{"compound": "gas-phase dissociative ionization e⁻ + Sn(OMe)4 → Sn(OMe)3⁺ + OCH3 + 2 e⁻", "method": "r2SCAN-D4//ωB97X-D3(BJ)", "remark": "not checked against measurements", "thermochemical threshold at 0 K [eV]": 10.42}
{"compound": "DEA reaction of an isolated Co(NO) molecule yielding Co⁻ and neutral NO", "method": "PBE0-D3(BJ)//ωB97X-D3(BJ)", "remark": "not checked against measurements; the double hybrid and the other functionals disagree; a ground state's spin is unsure; lacks the spin-orbit correction", "thermochemical threshold at 0 K [eV]": 0.44}
{"compound": "gas-phase ion-pair formation e⁻ + Mg(SMe)2 → Mg(SMe)⁺ + SMe⁻ + e⁻", "method": "PBE0-D3(BJ)//ωB97X-D3(BJ)", "remark": "not checked against measurements", "thermochemical threshold at 0 K [eV]": 8.47}
{"compound": "gas-phase DEA reaction SnBrI + e⁻ → SnI + Br⁻", "method": "r2SCAN-D4//ωB97X-D3(BJ)", "remark": "not checked against measurements", "thermochemical threshold at 0 K [eV]": 0.02}
{"compound": "the gas-phase dissociative electron attachment e⁻ + P(O)H → PH⁻ + O", "method": "ωB97M-V//ωB97X-D3(BJ)", "remark": "not checked against measurements", "thermochemical threshold at 0 K [eV]": 4.91}
{"compound": "gas-phase ion-pair formation e⁻ + [AlMe2(OiPr)]2 → AlMe2(OiPr)⁺ + AlMe2(OiPr)⁻ + e⁻", "method": "ωB97M-V//ωB97X-D3(BJ)", "remark": "not checked against measurements", "thermochemical threshold at 0 K [eV]": 11.75}
{"compound": "gas-phase dissociative electron attachment e⁻ + GaMe2(OEt) → GaMe(OEt)⁻ + CH3", "method": "r2SCAN-D4//ωB97X-D3(BJ)", "remark": "not checked against measurements", "thermochemical threshold at 0 K [eV]": 1.55}
{"compound": "the gas-phase dissociative ionization e⁻ + ZnEt(NEtMe) → ZnEt + NEtMe⁺ (rearranged) + 2 e⁻", "method": "B2GP-PLYP-D3(BJ)//ωB97X-D3(BJ)", "remark": "not checked against measurements", "thermochemical threshold at 0 K [eV]": 8.14}